formula & symmetry & system & functional & remark & result \\
\hline
Mn6FeGaN2 & Fm-3m & O substitutional on N (O_{N}), 1 in 8 & HSE06 & - & net spin moment of the cell 99.23 μB; largest spin moment on one atom 3.520 μB \\
RbTlC2O6 & R-3 & neutral interstitial He (He_{i}), 40-atom cell, from the pure elements & r²SCAN & - & formation energy 0.12 eV \\
LaAu4 & I4/mmm & (0 0 1) surface plane, 9.7 Å film & HSE06 & doubtful: it includes the strain energy of another functional's geometry & surface energy 0.80 J/m2 \\
TiCu2 & P6/mmm & (10-10) surface plane, 7.3 Å film & PET-OMat-S (machine-learned potential) & - & surface energy 2.02 J/m2 \\
Sr2MgZn4Si3 & P-4m2 & neutral interstitial N (N_{i}), 30-atom cell, from the pure elements & HSE06 & doubtful: it includes the strain energy of another functional's geometry & formation energy 0.32 eV \\
HfNb2Se6 & C2/m & sheet, 1 layer & HISS & - & work function 5.48 eV \\
CaMg8Y3 & P3m1 & neutral interstitial C (C_{i}), 36-atom cell, from the pure elements & PET-OMat-S (machine-learned potential) & - & formation energy 0.69 eV \\
Rh5GaS8 & I-4m2 & neutral Rh vacancy (6-fold site), 28-atom cell & r²SCAN & - & density of states within about 0.4 eV of the Fermi level 0.416 states/eV per atom \\
Fe2Co2Ge & R-3m & (0001) surface, 4.1 Å film & HSE06 & - & net magnetic moment 1.97 μB/atom \\
NbGe2 & P3212 & Mg substitutional on Ge (Mg_{Ge}), 1 in 18 & r2SCAN+SOC & - & density of states within about 0.4 eV of the Fermi level 0.324 states/eV per atom \\
Zr3Se2 & I4/mmm & (1 0 0) surface plane, 7.3 Å film & PBEsol & - & work function 3.79 eV \\
TaW7 & Pm-3 & - & SevenNet-0 (machine-learned potential) & - & shear modulus (Hill average) 78.04 GPa; Young's modulus (Hill average) 215.8 GPa; elastic constant C11 488.7 GPa; elastic constant C12 214.1 GPa; elastic constant C44 52.46 GPa; Poisson's ratio (Hill average) 0.382 \\
Y2PdGa7 & P-4m2 & neutral Ga on the Y site (Ga_{Y}), 30-atom cell & r²SCAN & - & mean outward shift of the defect site's first shell of neighbours 0.003 Å \\
Bi3AsTe3 & P21/m & - & PET-OMAD-S (machine-learned potential) & - & shear modulus (Hill average) 14.88 GPa; Young's modulus (Hill average) 38.23 GPa; Poisson's ratio (Hill average) 0.284; longitudinal speed of sound in a polycrystal 2.489 km/s; transverse speed of sound in a polycrystal 1.366 km/s; elastic Debye temperature 142.4 K \\
CaMnRuSi2 & I-4m2 & Ge substitutional on Si (Ge_{Si}), 1 in 10 & r²SCAN & - & density of states within about 0.4 eV of the Fermi level 0.450 states/eV per atom; spin polarisation near the Fermi level -13.57 %; net spin moment of the cell 13.91 μB; largest spin moment on one atom 3.228 μB \\
Mn3Sn2S2 & R-3m & neutral missing Sn atom (v_{Sn}) (6-fold site), 28-atom cell & revM06 & doubtful: the moment doesn't fit the electron count, so bands are partly filled on this k-mesh & computed gap between filled and empty levels 0.000 eV; net spin moment of the cell 31.25 μB; largest spin moment on one atom 3.332 μB \\